Calculated properties

Crystal; Symmetry; Case; Method; Remark; Result
C; Fd-3m, no. 227; substitutional molybdenum, charge state +1, 1 unpaired electron, free-carrier scattering neglected, defect concentration 1 × 10²⁰ cm⁻³; r2SCAN + T-matrix and Boltzmann transport; "this method missed its lab check on dopants that give free carriers; leaves out scattering by the defect's spin or reorientation; rough, as its electronic state depends on the k-points"; "defect contribution to the mean phonon scattering rate at 4 THz 720 ns⁻¹; defect contribution to the mean phonon scattering rate at 6 THz 420 ns⁻¹; defect contribution to the mean phonon scattering rate at 8 THz 63 ns⁻¹; defect contribution to the mean phonon scattering rate at 12 THz 150 ns⁻¹; defect contribution to the mean phonon scattering rate at 16 THz 210 ns⁻¹; defect contribution to the mean phonon scattering rate at 24 THz 140 ns⁻¹"
3C-SiC; F-43m, no. 216; potassium on the silicon site, defect density 1e20 cm-3, +1 charge state, 2 unpaired spins, electron-phonon scattering not included; HSE06 (partly with r2SCAN force constants) + T-matrix and Boltzmann transport; "the same calculation in r2SCAN missed its lab check on dopants that give free carriers; the defect's scattering is probably a little low; leaves out scattering by the defect's spin or reorientation"; "defect contribution to the mean phonon scattering rate at 2 THz 0.95 ns⁻¹; defect contribution to the mean phonon scattering rate at 3 THz 8.2 ns⁻¹; defect contribution to the mean phonon scattering rate at 4 THz 130 ns⁻¹; defect contribution to the mean phonon scattering rate at 6 THz 100 ns⁻¹; defect contribution to the mean phonon scattering rate at 8 THz 120 ns⁻¹; defect contribution to the mean phonon scattering rate at 12 THz 100 ns⁻¹"
α-Al2O3; R-3c, no. 167; silicon on the aluminum site, [defect] = 1×10²⁰ cm⁻³, q = +1, ignoring scattering from mobile carriers; HSE06 (partly with r2SCAN force constants) + T-matrix and Boltzmann transport; "the same calculation in r2SCAN missed its lab check on dopants that give free carriers; the defect's scattering is probably a little low"; "defect contribution to the mean phonon scattering rate at 2 THz 0.020 ns⁻¹; defect contribution to the mean phonon scattering rate at 3 THz 0.14 ns⁻¹; defect contribution to the mean phonon scattering rate at 4 THz 0.65 ns⁻¹; defect contribution to the mean phonon scattering rate at 6 THz 9.6 ns⁻¹; defect contribution to the mean phonon scattering rate at 8 THz 35 ns⁻¹; defect contribution to the mean phonon scattering rate at 12 THz 57 ns⁻¹"
ZB GaAs; -; hydrogen interstitial, [defect] = 1×10²⁰ cm⁻³, q = -1, ignoring scattering from mobile carriers; HSE06 (partly with r2SCAN force constants) + T-matrix and Boltzmann transport; "the same calculation in r2SCAN missed its lab check on dopants that give free carriers; the defect's scattering is probably a little low; from a small supercell, whose images affect the defect strongly"; "defect contribution to the mean phonon scattering rate at 0.5 THz 0.038 ns⁻¹; defect contribution to the mean phonon scattering rate at 1 THz 0.90 ns⁻¹; defect contribution to the mean phonon scattering rate at 1.5 THz 17 ns⁻¹; defect contribution to the mean phonon scattering rate at 2 THz 79 ns⁻¹; defect contribution to the mean phonon scattering rate at 3 THz 42 ns⁻¹; defect contribution to the mean phonon scattering rate at 4 THz 96 ns⁻¹"